- CrRh2VO6 (P21): r2SCAN+U ΔEf -1.7 eV/atom
- BaPb2F6 (P321): PBE0 ΔEf -2.9 eV/atom